First-principles data

gas-phase oxidative addition of H2O to RhCl(PF3)2 to form RhH(OH)Cl(PF3)2
functional: transition-state theory with Eckart tunneling on ωB97M-V//ωB97X-D3(BJ)
remark: this method missed its lab check on rates; may be far slower at low pressure
log10 of the high-pressure-limit rate constant (cm³ molecule⁻¹ s⁻¹) at 100 °C: -24.1
log10 of the high-pressure-limit rate constant (cm³ molecule⁻¹ s⁻¹) at 200 °C: -21.9
log10 of the high-pressure-limit rate constant (cm³ molecule⁻¹ s⁻¹) at 300 °C: -20.4
log10 of the high-pressure-limit rate constant (cm³ molecule⁻¹ s⁻¹) at 400 °C: -19.3

clean Si(100)-p(2×2) with buckled dimers, C atom (in C5H7O; bonded to H and 2 C) of reacted acetylacetone (enol) (split into C5H7O (on Si) and OH (on Si)), adsorbed at a surface density of 0.85 × 10¹⁴ per cm²
functional: r2SCAN on r2SCAN+rVV10 geometries
remark: other products may be lower; less sure, as electrons probably drifted into a level that the hole pulls down
Bader atomic charge q(C) in the core-hole final state, hole charge counted: -1.22 e
adsorbate Bader electron gain in the core-hole state (overstates charge transfer): 0.59

cubic AuBe (P213), DFT-r2SCAN optimised crystal structure
functional: HSE06 + Boltzmann transport with a constant mean free path
remark: not checked against measurements
orbital MR (B ⊥ I, Bλ = 100 T nm, three-axis average): 1.9 %
orbital MR (B ⊥ I, Bλ = 1000 T nm, three-axis average): 62 %
orbital magnetoresistance with field parallel to current (average of three axes, B times mean free path = 100 T nm): 0.90 %
orbital magnetoresistance with field parallel to current (average of three axes, B times mean free path = 1000 T nm): 23 %

normal spinel MgAl2O4, point defect Cl_O, μi = μi(pure element) for every species
functional: rev-vdW-DF2 with HSE06 band edges
remark: not converged with the cell's size; not checked against measurements
defect formation energy at mid-gap: 4.00 eV
lowest-formation-energy charge state at midgap: 1 e

O monovacancy close to the am-Al2O3/beta-Ga2O3(-201) heterointerface, 0.7 Å into the amorphous Al2O3 from interface 2, total charge 0, reaction: the O vacancy + H2 → 2 H on its cations
functional: r2SCAN+rVV10
remark: one path at one site in one model; not checked against measurements
initial-state energy, EIS, with the lone neutral site and H2 in the gas phase as the energy zero: 1.54 eV
apparent reaction barrier measured from the isolated neutral site and gaseous H2: 1.79 eV
energy of the final state with respect to the neutral site plus free H2: 0.03 eV

H_O (one H on an O site) in amorphous Ga2O3
functional: r2SCAN
remark: a learned potential made the glass; not checked against measurements
standard deviation over vacancy sites of the energy change per H on trapping H from H2 gas, charge 0 for the empty and +1 for the filled vacancy, Fermi level at the conduction band minimum (CBM): 0.31 eV
standard deviation over vacancy sites of the energy change per H on trapping H from H2 gas, charge +2 for the empty and +1 for the filled vacancy, Fermi level at the conduction band minimum (CBM): 0.50 eV

cyclo[C(CH3)(SiH3)CHCHCHCH] adsorbed on Sc/Si-terminated ScSi(010) (axes c < a < b)
functional: r2SCAN+rVV10//rev-vdW-DF2
remark: the same calculation in rev-vdW-DF2 missed its lab check; the program warned about an electronic state
adsorption energy, with more negative values meaning stronger binding: -2.22 eV
formation energy (gas-phase references: CH4, SiH4, H2): 5.25 eV

SF6(ads) on bare monoclinic-phase ZrO2(-111), undissociated, 0.75 molecules/nm²
functional: RPBE-D3//r2SCAN+rVV10
remark: not checked against measurements
Ead (negative values indicate attraction to the surface): -0.22 eV

bare (110) face of RuAl, F atom (bonded to Ta; F-Ta 1.87 Å) of intact adsorbed TaF5, adsorbed at a surface density of 1.00 × 10¹⁴ per cm²
functional: RPBE ΔSCF on r2SCAN+rVV10 geometries
remark: not checked against measurements
F 1s core-electron binding energy (CEBE) shift vs. isolated TaF5 (F attached to Ta, 1.84 Å from the adjacent heavy atom), with the work function of the surface without adsorbate added: -3.93 eV

reaction 33/2 Mo(s) + MoHCp(CO)3(g) → 8 Mo2C(s) + 3/2 MoO2(s) + 3 H2(g)
functional: r2SCAN+rVV10//rev-vdW-DF2
remark: this method missed its lab check, putting depositions too far uphill
electronic contribution to the reaction energy: -9.44 eV
Gibbs free energy of reaction at 200 °C and 1 bar partial pressure of each gas: -10.58 eV
Gibbs free energy of reaction at 300 °C and 1 bar partial pressure of each gas: -10.65 eV
Gibbs free energy of reaction at 400 °C and 1 bar partial pressure of each gas: -10.75 eV

initially bare bixbyite Y2O3(111) surface at an adsorbed HCl coverage of 1.5 nm⁻², 1.94 nm² surface cell
functional: r2SCAN+rVV10
initial-state mean Bader charge of the surface oxygen atoms that go on to bond 1 added H: -1.44 e
mean net atomic charge (Bader) after modification, surface O with 1 added H neighbours: -1.36 e
starting mean length of the surviving O–Y back bonds at surface O to which 1 added H will be bonded: 2.198 Å
mean bond distance from surface O carrying 1 added H to its back-bonded Y neighbours, intact bonds, after modification: 2.418 Å

gas-phase dissociative ionization e⁻ + Mg(iPr-amd)2 → Mg(iPr-amd) + iPr-amd⁺ (rearranged) + 2 e⁻, iPr-amd: N,N'-diisopropylacetamidinato
functional: PBE0-D3(BJ)//ωB97X-D3(BJ)
remark: not checked against measurements
thermodynamic threshold (T = 0 K): 10.00 eV

bare Mo(110) slab, C atom (bonded to 3 H and C) of intact adsorbed BuNH2, adsorbed at a surface density of 0.89 × 10¹⁴ per cm²
functional: RPBE ΔSCF on r2SCAN+rVV10 geometries
remark: not checked against measurements; the hole is probably overscreened in this small cell
core-level C 1s binding-energy shift (relative to C bonded to 3 H and C in gaseous BuNH2, after adding the adsorbate-free surface's work function): -1.10 eV

hexagonal Al5W (P6322), random vacancies on the W sublattice, 38% of W sites, equivalent to 6.2 per 100 total lattice sites
functional: r2SCAN on PBEsol geometries
DOS at EF: 0.33 states/(eV atom)

WF6 + AlCl3 → WClF5 + AlCl2F (gas-phase ligand exchange)
functional: transition-state theory with Eckart tunneling on r2SCAN-D4//ωB97X-D3(BJ)
remark: not checked against measurements; a lower saddle may exist
log10 of the high-pressure-limit rate constant (cm³ molecule⁻¹ s⁻¹) at 100 °C: -19.7
log10 of the high-pressure-limit rate constant (cm³ molecule⁻¹ s⁻¹) at 200 °C: -18.7
log10 of the high-pressure-limit rate constant (cm³ molecule⁻¹ s⁻¹) at 300 °C: -18.0
log10 of the high-pressure-limit rate constant (cm³ molecule⁻¹ s⁻¹) at 400 °C: -17.5

CH3C(CH2)(CH3)NH2* → CH3C(CH2)CH3* + NH2* on Cu(111)
functional: rev-vdW-DF2
r(C···N) of the scissile bond in the transition structure: 2.39 Å
magnitude of the imaginary vibrational wavenumber at the saddle point, slab kept rigid: 267 1/cm
q_Bader(ads) at the TS: -0.32 e
ZPE(TS) − ZPE(reactant state): -0.13 eV

cubic Al (Fm-3m), uniaxial tension along [100] superimposed on a constant hydrostatic tensile stress of 2 GPa, other stress components relaxed, stress and strain relative to the hydrostatic state
functional: PBEsol
true stress at 15% tensile strain: 7.75 GPa
true stress at 17.5% tensile strain: 8.56 GPa

the reaction TiCl2* → TiCl* + Cl* on Al-terminated γ-TiAl(110)
functional: harmonic transition-state theory on RPBE//rev-vdW-DF2
remark: may include the slab's own magnetism
log10(k1/s⁻¹), forward step, T = 200 °C: 3.2
log10(k1/s⁻¹), forward step, T = 300 °C: 4.8
log10(k1/s⁻¹), forward step, T = 400 °C: 6.0
base-10 logarithm of the per-site reverse rate constant in s⁻¹ at 300 °C and unit coverages: 10.3

amorphous In-Ga-Zn oxide (In:Ga:Zn = 2:1:1), Zn atom (bonded to 4 O; 3.56 Å from the defect) at an O vacancy (charge +2; the missing O was bonded to 2 In and 2 Ga; nearest metals In at 2.2 Å, In at 2.5 Å, Ga at 2.5 Å, Ga at 2.6 Å and In at 3.0 Å)
functional: LAK on r2SCAN geometries
remark: such values missed their lab check; a learned potential made the glass; includes a lasting rearrangement of the glass
⁶⁷Zn quadrupole coupling constant (C_Q): 14.5 MHz

P21/c monoclinic phase of HfO2 with Al dopants at 12.5% of cation sites and charge-neutralizing O vacancies at 3.12% of sites, on a (111) polar-phase template at -2% epitaxial strain, in its own energetically favored orientation, one Hf28Al4O62 quasirandom configuration
functional: r2SCAN+rVV10
cell volume divided by the number of cation sites: 33.55 Å³
σ∥ (mean in-plane stress, tensile positive): -2.6 GPa

bare tungsten (110) substrate, band of the in-plane vibration of H bonded to three W (the lower in wavenumber of 2 such; 2 modes per cell) at the reacting site after the step H2 → H* + H* (H2 dissociates at a bond to H), cell area 1.1 nm²
functional: rev-vdW-DF2
remark: such values missed their lab check in r2SCAN+rVV10; the product may have lower forms
harmonic band position averaged over modes with intensities as weights: 734 1/cm

amorphous InGaZnO4, O atom (bonded to 2 In and 2 Ga; 3.65 Å from the defect) at an O vacancy (charge +2; the missing O was bonded to 3 In and 1 Ga; nearest metals In at 2.1 Å, Ga at 2.3 Å, In at 2.5 Å, In at 3.0 Å and Ga at 3.3 Å)
functional: HSE06 on r2SCAN geometries
remark: such values missed their lab check; a learned potential made the glass; includes a lasting rearrangement of the glass; the sign means little, as η is near 1
¹⁷O quadrupole coupling constant (C_Q): 1.01 MHz

an isolated pair of neutral Cr and Pt atoms, lowest electronic state found, relative to the separate atoms
functional: scalar-relativistic MP2
remark: not checked against measurements; lacks spin-orbit coupling, which matters here; far from CCSD(T), as second order isn't enough
interatomic potential energy U(r) at r = 1.4 Å: 15.97 eV
interatomic potential energy U(r) at r = 1.5 Å: 8.164 eV

orthorhombic V3CAs (Cmcm), r²SCAN geometry, a < c < b setting
functional: HSE06 + Boltzmann transport with a constant relaxation time
remark: the same calculation in r2SCAN missed its lab check on Hall coefficients for a constant mean free path
ordinary Hall coefficient for B ∥ a and ωcτ ≪ 1 at 295 K (RH < 0 for electrons): -2.93 ×10⁻¹⁰ m³/C
ordinary RH (B ∥ b, B → 0, 295 K): -0.453 ×10⁻¹⁰ m³/C
ordinary weak-field Hall coefficient at 295 K with the field along the c axis (negative for electron-like carriers): -2.33 ×10⁻¹⁰ m³/C
direction-averaged ordinary low-field Hall coefficient RH at 295 K (negative for electrons): -1.90 ×10⁻¹⁰ m³/C